## HfZrO4 [Pc], Si on Hf's site next to Si on Hf's site, polar orthorhombic phase, Hf and Zr in alternate (001) planes, charge +1, spin 1/2, about C1 symmetry, nucleus: Zr with 7 O at 2.09 to 2.29 Å, 3.7 Å from the atom with the most spin
DD-PBE0 on HSE06 geometries results
remark: a lower, rearranged state exists; the isotropic part is numerically unsure by about 3 MHz; the isotropic part lacks core polarization
a_iso(⁹¹Zr): 2.46 MHz

## monoclinic hafnium oxide [P2_1/c], C_O-Zr_Hf associate, charge +1, spin 1/2, on the O site with 3 Hf at a mean 2.08 Å, about C1 symmetry, nucleus: Zr with 6 O at 2.08 to 2.22 Å and 1 C at 2.14 Å, part of the defect, 2.14 Å from the atom with the most spin
PBEsol on HSE06 geometries results
remark: the isotropic part is numerically unsure by about 3 MHz; the isotropic part lacks core polarization
a_iso(⁹¹Zr): -5.05 MHz

## monoclinic zirconia [P2_1/c], Be_Zr, charge -1, spin 1/2, about C1 symmetry, nucleus: Zr with 7 O at 2.03 to 2.29 Å, 4.25 Å from the atom with the most spin
r²SCAN on HSE06 geometries results
remark: this charge is never the stable one; the isotropic part is numerically unsure by about 3 MHz; the isotropic part lacks core polarization; in a test radical the isotropic part was over 25% off the all-electron value
a_iso(⁹¹Zr): -23.4 MHz

## corundum (alumina), C_Al-Zr_Al associate, charge +1, spin 1/2, about C3 symmetry, nucleus: Zr with 6 O at 2.00 to 2.10 Å, part of the defect, 3.07 Å from the atom with the most spin
DD-PBE0 on HSE06 geometries results
remark: this charge is never the stable one; the isotropic part is numerically unsure by about 3 MHz; the isotropic part lacks core polarization
a_iso(⁹¹Zr): 4.42 MHz

## cubic yttrium oxide, Si_Y-Zr_Y associate, charge +1, spin 1/2, on the Y site with 6 O at a mean 2.28 Å and the Y site with 6 O at a mean 2.28 Å, about C1 symmetry, nucleus: Zr with 6 O at 2.05 to 2.76 Å, part of the defect and with the most spin
DD-PBE0 on HSE06 geometries results
remark: hardly checked against measurements for such a metal; this charge is never the stable one; much of the isotropic part may be the PAW potential's error; the isotropic part is numerically unsure by about 3 MHz; the orbital term is left out, and may be large; the isotropic part lacks core polarization
a_iso(⁹¹Zr): -129 MHz

## wurtzite aluminum nitride, Zr_Al-v_Al associate, charge -1, spin 1/2, about C1 symmetry, nucleus: Zr with 5 N at 1.93 to 2.52 Å, part of the defect, 4.27 Å from the atom with the most spin
HSE06 results
remark: the isotropic part is numerically unsure by about 3 MHz; the isotropic part lacks core polarization
a_iso(⁹¹Zr): 0.18 MHz